According to r²SCAN+rVV10, Nd-doped polar orthorhombic Hf₀.₅Zr₀.₅O₂ (Pca2₁) with Nd on 18.8% of cation sites and charge-compensating vacancies on 4.69% of O sites (0 GPa, Hf₁₃Zr₁₃Nd₆O₆₁ quasirandom supercell, single configuration) (remark: the polar phase is strongly distorted) has a mean Bader net atomic charge on neodymium of 2.21 e, a mean Bader net atomic charge on hafnium of 2.72 e, a mean Bader net atomic charge on zirconium of 2.68 e and a mean Bader net atomic charge on oxygen of -1.37 e.